Calculated properties

Formula	Symmetry	Method	Result
Cs2Sn2Br3I3	Pmmm	MACE-MPA-0+D3(BJ) (machine-learned potential)	shear modulus (Hill average) 9.25 GPa; Young's modulus (Hill average) 23.97 GPa; Poisson's ratio (Hill average) 0.296; longitudinal speed of sound in a polycrystal 2.721 km/s; transverse speed of sound in a polycrystal 1.464 km/s; elastic Debye temperature 138.6 K
rutile NbO2	-	revTPSS	density of states within about 0.2 eV of the Fermi level 0.489 states/eV per atom